DFT results

[PBEsol+U] CdZnAl3GaO8 (No. 160): electron band mass = 0.30 m_e